Calculated properties

HSE06 hybrid DFT predicts that the Sr<sub>Hf</sub> defect in m-hafnium(IV) oxide (total magnetic moment 1 μB for q = -1 and 0 μB for q = -2) (remark: one charge is never the lowest (negative U); such values missed their lab check) has an accepting-mode phonon energy ħΩ for charge state -1, along the -1/-2 configuration coordinate of 28 meV, a reorganisation energy λ for q = -2, starting at the q = -1 equilibrium geometry of 1.65 eV, an electron–phonon coupling strength (Huang–Rhys factor) in charge state -2, from the geometry of charge state -1 of 51, an accepting-mode phonon energy ħΩ for charge state -2, along the -1/-2 configuration coordinate of 29 meV and an emission bandwidth at 0 K for electron capture by a center of charge -1 of 0.62 eV.